Calculated properties

Compound & Space group & Theory & Remark & Formation energy referenced to the Amm2 phases of CdHg$_{3}$S$_{3}$Se and CdMg$_{3}$S$_{3}$Se [meV/atom] \\
\hline
CdMg2HgS3Se & Amm2 & HSE06 hybrid DFT & doubtful: it includes the strain energy of another functional's geometry & 4.115 \\